DFT results

At the r2SCAN+rVV10 level, a C atom (in a molecule with no bond to the surface; bonded to 2 H, N and C; one of 2 alike) of intact adsorbed trimethyl(pyrrolidino)silane on OH-terminated α-cristobalite SiO2(101) bearing 4.9 single Si–OH groups per square nanometer (adsorbed at an areal density of 0.61/nm²) shows a smallest bonded C–H distance of 1.09 Å, a longest C–H bond of 1.10 Å, a carbon–nitrogen bond length of 1.49 Å, an internuclear distance of the carbon-carbon bond of 1.53 Å and a z coordinate relative to the highest non-hydrogen atom of the slab without adsorbate of 2.1 Å.

According to PBEsol ΔSCF on r2SCAN+rVV10 geometries, a Cl atom (in Cl3Hf; bonded to Hf, and to Ga of the surface) of the adsorbed product of the step O-H* + HfCl4 → O-HfCl3* + HCl on amorphous InGaZnO4 with 6.9 OH per nm² (coverage 0.86 per nm²) (remark: its lab check passed, but had no case like this; one small patch, and a learned potential made the glass; the surface is metastable, as it has a lower form; the product may have lower forms) has a BE(Cl 2p3/2) relative to E_vac of the surface prior to adsorption (single-line experimental calibration) of 203.89 eV.